{"formula": "Ru₂CoPt₄Ti", "sg": "P4/mmm, no. 123", "xc": "LDA", "remark": "not the ground state", "theoretical band gap [eV]": 0.00}
{"formula": "TaWB", "sg": "P4/mbm, no. 127", "xc": "HSE", "theoretical band gap [eV]": 0.00}
{"formula": "Cu8Ga", "sg": "I4/mmm", "xc": "HSEsol", "theoretical band gap [eV]": 0.00}
{"formula": "KRbMnF5", "sg": "Pmmm", "xc": "CAM-B3LYP", "theoretical band gap [eV]": 6.48}